DFT results

Task: estimate the rev-vdW-DF2 result for the cyclic adsorbate CH2CH2CH2CH2CH2 on the Si termination of HfSi(210) (lattice constants a > c > b).
Answer: smallest bond length between C of the adsorbate and Hf of the surface 2.75 Å, smallest bond length between H of the adsorbate and Hf of the surface 2.29 Å and largest C-C bond length inside the adsorbate 1.55 Å